Within r2SCAN meta-GGA, WNi2 (Immm) is found to have a mean energy of a set of vacancies of 2.21 eV.
NdRh2P (Cmcm) was studied in r2SCAN meta-GGA, where its formation energy equals -1.14 eV/atom.
The (116) facet of LaGa₂Al₂ (I4/mmm) was studied in r2SCAN meta-GGA, where its work function equals 3.87 eV.
Sr2OTe (P4/nmm) was studied in r2SCAN meta-GGA, where its density equals 4.24 g/cm³, its energy above competing phases equals 254 meV/atom and its cohesive energy equals 4.42 eV/atom.
Within r2SCAN meta-GGA, the (031) facet of Ti₃Nb₁₃ (Amm2) is found to have a surface energy of 2.26 J/m2.
The (112) facet of RuCuBe₂ (P4/mmm) was studied in r2SCAN meta-GGA, where its work function equals 4.59 eV.
Within r2SCAN meta-GGA, Sc₄CuGa₃ (R3̄m) is found to have a volume of 18.3 Å³/atom.
Within DFT-LDA, the (331) facet of Ti₂MoIr (Fm3̄m) is found to have a work function of 4.34 eV.